GGA-PBEsol predicts that Ca2Zr3O8 (C2/m) has a Debye temperature from elastic wave velocities of 467.5 K.
r²SCAN predicts that open-framework Si (Si24) (Cmcm) has a Debye temperature from elastic wave velocities of 584.0 K. Measurements on Si (Fd-3m) find a Debye temperature of 647 K (calorimetric, low-temperature limit, T to 0 K).
GGA-PBEsol predicts that SnPb2CdTe4 (P2/m) has a Debye temperature from elastic wave velocities of 178.2 K.
PET-MAD-S 1.6 (machine-learned potential) gives SnGe2Si4C3 (Cm) a Debye temperature from elastic wave velocities of 553.3 K.
r²SCAN predicts that MgVO3 (Cmcm) has a Debye temperature from elastic wave velocities of 489.4 K.
GGA-PBEsol predicts that TiRuPtAl (P4mm) has a Debye temperature from elastic wave velocities of 388.0 K.
SevenNet-l3i5 (machine-learned potential) gives Ag3PtAlGa (Pm) a Debye temperature from elastic wave velocities of 169.4 K.
GGA-PBEsol predicts that AgCd2GaSe4 (I-42m) has a Debye temperature from elastic wave velocities of 194.8 K.